Computed values

* Mn₃Al₈O₁₈ [R-3, #148]: r²SCAN+U, at 300 K with vibrations V(300 K) from r2SCAN+U including phonons 8.78 Å³/atom
* Fe(OH)3 [Cc]: r²SCAN+U+rVV10, at 300 K with vibrations V(300 K) from r2SCAN+U including phonons 7.56 Å³/atom
* MnU₂O₆ [P4₂/mnm, #136]: r²SCAN+U, at 300 K with vibrations V(300 K) from r2SCAN+U including phonons 14.26 Å³/atom
* Rb₂NiMnCl₆ [P4/mmm, #123]: r²SCAN+U+rVV10, at 300 K with vibrations V(300 K) from r2SCAN+U including phonons 24.43 Å³/atom
* NiMo2O7 [R-3]: r²SCAN+U, at 300 K with vibrations V(300 K) from r2SCAN+U including phonons 18.25 Å³/atom